According to HSE06 on r²SCAN geometries, a Ga atom (bonded to 4 O; 3.53 Å from the defect) at an O vacancy (charge 0; the missing O was bonded to 2 In and 1 Ga; nearest metals Ga at 1.8 Å, In at 1.8 Å, In at 2.7 Å, Ga at 2.9 Å and Zn at 3.3 Å) in amorphous InGaZnO4 of low density (5.53 g/cm³) (remark: such values missed their lab check; a learned potential made the glass) has a ⁷¹Ga quadrupole coupling constant (C_Q) of 22.9 MHz.